Task: estimate the r2SCAN+U result for Mg7Sn(CO3)8 in R-3, No. 148 (treated as non-magnetic).
Answer: volume 9.8 Å³/atom